crystal, case, functional, remark, total energy relative to the wurtzite structure [meV per formula unit]
halite-type ZnO with strontium replacing 4.17% of the host cations, "stress-free, Zn46Sr2O48 SQS supercell, one configuration", HSE06 on r²SCAN+rVV10 geometries, the same calculation in r2SCAN+rVV10 missed its lab check, 268.3
zinc blende AlN with B on 20.8% of the cation sites, "stress-free, one quasi-random Al38B10N48 cell", r²SCAN+rVV10, not checked against measurements, 50.3